Computed values

When the (010) face of orthorhombic Pt6Co5W [Cmmm] (11.3 Å film) is calculated with r2SCAN, the density of states within about 0.2 eV of the Fermi energy is 0.695 states/eV per atom, the spin polarisation near the Fermi level is -39.02 % and the largest atomic spin magnetic moment is 2.135 Bohr magnetons.
We ran r2SCAN on monoclinic Zn13Ni [C2/m] and found that its V/N is 14 Å3/atom.
When the (0001) face of hexagonal americium(III) chloride [P63/m] (4.1 Å film) is calculated with HSE06 (remark: doubtful), the EA is 5.3 eV.
When the (110) surface of TaCoNiAl [F-43m] (8.3 Å film) is calculated with HSE06 (remark: doubtful: it includes the strain energy of another functional's geometry), the surface formation energy is 2.1 J/m^2.